Be4Te3O in P-43m
functional: HSE06
remark: doubtful: it includes the strain energy of another functional's geometry
energy of mixing from BeTe and BeO in the F-43m structure: 430.5 meV/atom

Be2TeO in P-4m2, No. 115
functional: WC
remark: doubtful: it includes the strain energy of another functional's geometry
energy of mixing from BeTe and BeO in the F-43m structure: 654.1 meV/atom